Task: estimate the PBEsol result for In2TeS (space group No. 166).
Answer: D(E) averaged from about 0.2 eV below to about 0.2 eV above E_F 0.469 states/eV per atom and ⟨v_F⟩ 7.560 10⁵ m/s

Task: estimate the WC result for Mn2CoPd (space group No. 123).
Answer: D(E) averaged from about 0.2 eV below to about 0.2 eV above E_F 0.547 states/eV per atom, ⟨v_F⟩ 3.328 10⁵ m/s, spin polarization P close to the Fermi level 57.99 % and largest local spin magnetic moment μ_spin 3.432 μ_B

Task: estimate the RPBE result for Ru2CoNi (space group No. 10).
Answer: D(E) averaged from about 0.2 eV below to about 0.2 eV above E_F 1.238 states/eV per atom, ⟨v_F⟩ 3.629 10⁵ m/s, spin polarization P close to the Fermi level -10.80 % and largest local spin magnetic moment μ_spin 1.234 μ_B

Task: estimate the PBE result for Rb2WCl6 (space group No. 225).
Answer: D(E) averaged from about 0.2 eV below to about 0.2 eV above E_F 1.336 states/eV per atom, G_VRH 5.33 GPa, polycrystalline Young's modulus (Hill) 13.74 GPa, elastic stiffness coefficient c11 16.21 GPa, elastic stiffness coefficient c12 8.16 GPa and elastic stiffness coefficient c44 6.43 GPa

Task: estimate the LDA result for Al2CoCu (space group P4/mmm) (+1.6% uniaxial strain along [110]).
Answer: D(E) averaged from about 0.2 eV below to about 0.2 eV above E_F 0.513 states/eV per atom, ⟨v_F⟩ 4.331 10⁵ m/s, strain energy 2.018 meV atom⁻¹ and uniaxial stress σ (positive in tension) 3.121 GPa

Q: What does rSCAN give for Hf2ZrVSi4 (space group No. 47) (under an applied pressure of 12 GPa)?
A: The D(E) averaged from about 0.2 eV below to about 0.2 eV above E_F is 0.511 states/eV per atom.

Task: estimate the LDA result for rutile WO2 (space group P42/mnm).
Answer: D(E) averaged from about 0.2 eV below to about 0.2 eV above E_F 0.253 states/eV per atom

Q: What does LDA give for PbSi5 (space group No. 156) (uniaxially strained by +2.4% along [0001], zero transverse strain)?
A: The D(E) averaged from about 0.2 eV below to about 0.2 eV above E_F is 0.180 states/eV per atom.